Task: estimate the perturbation theory for the Raman spectrum (r2SCAN, on rev-vdW-DF2's modes) result for Na2S in Pnma.
Answer: area of the dominant Raman line normalised to that of the whole spectrum 15 %

Q: What does perturbation theory for the Raman spectrum (r2SCAN, on rev-vdW-DF2's modes) give for SbSeBr in Pnma, orthorhombic?
A: The area of the dominant Raman line normalised to that of the whole spectrum is 28 %.

Q: What does perturbation theory for the Raman spectrum (r2SCAN, on rev-vdW-DF2's modes) give for SbSeI in Pnma?
A: The area of the dominant Raman line normalised to that of the whole spectrum is 20 %.